First-principles data

r²SCAN gives CoScSi [Pnma] a density of 5.03 g/cm³, an energy above competing phases of -58 meV/atom, a cohesive energy of 5.25 eV/atom and a states at Fermi level of 0.33 per eV per atom.
r²SCAN gives BiCu$_{3}$Hf$_{4}$ [Cmcm] (NM calculation) a volume of 19.8 Å³ per atom.